Formula	Space group	Functional	Screening parameter [Å⁻¹]
GeSeS	I212121	a fit to the RPA's screening (on r2SCAN's bands)	1.21
As2O5	P41212	a fit to the RPA's screening (on r2SCAN's bands)	1.38